At the BLYP level, TiAgF6 (No. 2) ((001) plane strained biaxially by +1.5%) shows a largest single-site spin moment (m_max) of 0.603 Bohr magnetons. According to r2SCAN+D4, LiSrCuF6 (No. 149) (under uniaxial strain of +2.25% in the [1-100] direction) has a largest single-site spin moment (m_max) of 1.237 Bohr magnetons, an energy relative to the unstrained structure of 1.100 meV/atom and a uniaxial stress (tension positive) of 1.207 GPa. At the PBEsol+U level, spinel Fe2PbO4 (remark: not the ground state) shows a largest single-site spin moment (m_max) of 4.341 Bohr magnetons. At the r2SCAN+D3(BJ) level, Ba2OsBiO6 (No. 148) (under uniaxial strain of +1.5% in the [1-100] direction) (remark: not the ground state) shows a largest single-site spin moment (m_max) of 1.623 Bohr magnetons, an energy relative to the unstrained structure of 0.923 meV/atom and a uniaxial stress (tension positive) of 1.714 GPa.